According to HSE06, an O atom (bonded to 1 Al at 1.74 Å, 1 Zn at 1.97 Å and 1 In at 2.18 Å; 3.1 Å from the defect's centre; 2.0 Å into the amorphous InGa3Zn2O8 from the interface) at an O vacancy with added S (charge 0; 0.6 Å into the amorphous Al2O3 from the interface) in a stack of all-amorphous Al₂O₃-on-InGa₃Zn₂O₈ stack (remark: one small model of the interface; includes a wider rearrangement of the stack) has an intrinsic-atomic-orbital (IAO) charge of O (ground state) of -1.01 e.

At the HSE06 level, an O atom (bonded to 2 Si at 1.60 to 1.62 Å with an angle of 123°; 5.4 Å from the defect's centre; 3.3 Å into the amorphous SiO2 from the other interface) at interstitial H (charge -1; 3.5 Å into the amorphous SiO2 from the interface) in a stack of model of the nitrided SiO₂–4H-SiC(112̄0) interface (remark: one small model of the interface) shows an intrinsic-atomic-orbital (IAO) charge of O (ground state) of -0.93 e.

According to HSE06, an O atom (bonded to 2 Si at 1.59 to 1.66 Å with an angle of 149°; 2.7 Å from the defect's centre; 0.7 Å into the amorphous Si4O5N2 from the interface) at a regular Si-Si bond with added F (charge -1; 1.0 Å into the Si from the interface) in a stack of Si(001)–Si₄O₅N₂ interface (remark: one small model of the interface; atoms move off their sites; a bond of the stack has broken) has an intrinsic-atomic-orbital (IAO) charge of O (ground state) of -0.91 e.

At the HSE06 level, an O atom (bonded to 2 Ga at 1.96 to 1.99 Å, 1 In at 2.07 Å and 1 Zn at 2.15 Å; 4.0 Å from the defect's centre; 2.6 Å into the amorphous InGa3Zn2O8 from the interface) at an O vacancy with 2 N in place of 2 O beside it (charge 0; 0.2 Å into the amorphous InGa3Zn2O8 from the interface) in a stack of amorphous HfO2 on amorphous InGa3Zn2O8 (remark: one small model of the interface; includes a wider rearrangement of the stack; atoms move off their sites) shows an intrinsic-atomic-orbital (IAO) charge of O (ground state) of -0.86 e.

At the HSE06 on HSE06+D3(BJ) geometries level, an O atom (bonded to 3 Hf at 1.99 to 2.12 Å; 3.9 Å from the defect's centre; 3.3 Å into the amorphous HfO2 from the interface) at an O vacancy (charge +2; 2.1 Å into the amorphous HfO2 from the interface) in a stack of amorphous HfO₂ film on a monolayer of WS₂ (remark: one small model of the interface; includes a wider rearrangement of the stack) shows an intrinsic-atomic-orbital (IAO) charge of O (ground state) of -0.75 e.

At the HSE06 level, an added O atom (bonded to 1 H at 0.97 Å and 1 Si at 1.60 Å with an angle of 120°; 4.8 Å into the amorphous SiO2 from the interface) at a Si dangling bond (backed by three O) with added OH (charge 0; 4.5 Å into the amorphous SiO2 from the interface) in a stack of SiO₂ on (110)-oriented Si₀.₇₅Ge₀.₂₅ strained to match the silicon lattice (remark: one small model of the interface) shows an intrinsic-atomic-orbital (IAO) charge of O (ground state) of -0.86 e.

At the HSE06 level, an O atom (bonded to 2 Si at 1.61 Å with an angle of 146°; 2.5 Å into the amorphous SiO2 from the Si0.5Ge0.5/SiO2 interface at the channel's upper face) in a stack of HfO₂/SiO₂ on s-Si₀.₅Ge₀.₅(001) (pseudomorphic to Si) (remark: one small model of the interface; the alloy is an ordered stand-in) shows an intrinsic-atomic-orbital (IAO) charge of O (ground state) of -0.92 e.

According to HSE06, an O atom (bonded to 2 Ga at 1.88 to 2.06 Å, 1 In at 2.22 Å and 1 Zn at 2.29 Å; 4.7 Å from the defect's centre; 1.6 Å into the amorphous InGaZnO4 from the interface) at a Ga vacancy with added 2 H (charge -1; 4.0 Å into the amorphous InGaZnO4 from the interface) in a stack of amorphous HfO2 on amorphous InGaZnO4 (remark: one small model of the interface; includes a wider rearrangement of the stack; the passivant doesn't stay bonded at the defect) has an intrinsic-atomic-orbital (IAO) charge of O (ground state) of -0.86 e.

At the HSE06 level, an O atom (bonded to 3 Hf at 1.96 to 2.17 Å; 3.1 Å from the defect's centre; 5.8 Å into the amorphous HfO2 from the other interface) at an O vacancy (charge +2; 3.7 Å into the amorphous HfO2 from the interface) in a stack of all-amorphous HfO₂-on-InGaZn₄O₇ stack (remark: one small model of the interface; includes a wider rearrangement of the stack; atoms move off their sites; the defect has rebonded away from its first site) shows an intrinsic-atomic-orbital (IAO) charge of O (ground state) of -0.69 e.

At the HSE06 level, an O atom (bonded to 1 Si at 1.58 Å and 1 In at 2.05 Å with an angle of 130°; 2.7 Å from the defect's centre; 1.7 Å into the amorphous SiO2 from the interface) at an O vacancy with added 2 F (charge 0; at the interface) in a stack of a-SiO₂ on a-InGaZnO₄ (model 2) (remark: one small model of the interface) shows an intrinsic-atomic-orbital (IAO) charge of O (ground state) of -0.93 e.

According to HSE06, an O atom (bonded to 4 Hf at 2.07 to 2.78 Å; 4.7 Å from the defect's centre; 4.0 Å into the amorphous HfO2 from the interface) at an O vacancy (charge +2; 0.4 Å into the amorphous HfO2 from the interface) in a stack of all-amorphous HfO₂-on-In₃GaZn₂O₈ stack (remark: one small model of the interface; includes a wider rearrangement of the stack; atoms move off their sites) has an intrinsic-atomic-orbital (IAO) charge of O (ground state) of -0.80 e.

According to HSE06, an O atom (bonded to 3 Si at 1.73 to 1.89 Å; 5.3 Å from the defect's centre; 2.9 Å into the amorphous SiO2 from the interface) at an O vacancy (charge +2; 3.4 Å into the amorphous SiO2 from the interface) in a stack of monoclinic HfO₂(001) film on an amorphous SiO₂ substrate (remark: one small model of the interface; atoms move off their sites) has an intrinsic-atomic-orbital (IAO) charge of O (ground state) of -0.84 e.

According to HSE06, an O atom (bonded to 2 Si at 1.61 to 1.64 Å with an angle of 132°; 4.2 Å from the defect's centre; 0.8 Å into the amorphous SiO2 from the Si0.75Ge0.25/SiO2 interface at the channel's upper face) at a Si vacancy with added 2 H (charge -1; spin moment 1 μB; 2.5 Å into the Si0.75Ge0.25 from the Si0.75Ge0.25/SiO2 interface at the channel's upper face) in a stack of HfO2/SiO2 on Si0.75Ge0.25(001) strained to Si (remark: one small model of the interface; the alloy is an ordered stand-in) has an intrinsic-atomic-orbital (IAO) charge of O (ground state) of -0.91 e.

At the HSE06 level, an O atom (bonded to 1 Si at 1.57 Å and 1 Hf at 1.99 Å with an angle of 127°; 2.5 Å from the defect's centre; 0.3 Å into the amorphous HfO2 from the SiO2/HfO2 interface nearest the channel's upper face) at an O vacancy (charge 0; 2.7 Å into the amorphous HfO2 from the SiO2/HfO2 interface nearest the channel's upper face) in a stack of HfO₂-on-SiO₂ dielectric stack on the (001) surface of silicon (remark: one small model of the interface) shows an intrinsic-atomic-orbital (IAO) charge of O (ground state) of -0.84 e.